Simulation summary

When the reaction Al(hfac)* + F* + Hhfac(g) → Al(hfac)2* + HF(g) at a top Al atom (originally bonded to 3 O and 3 F) on F-terminated α-Al₂O₃(0001) (15.3 F/nm²) (periodic surface cell, 1.37 nm² in area) is calculated with RPBE//r2SCAN+rVV10 (remark: not checked against measurements; a state may be metastable), the ligand-uptake reaction energy is -0.32 eV.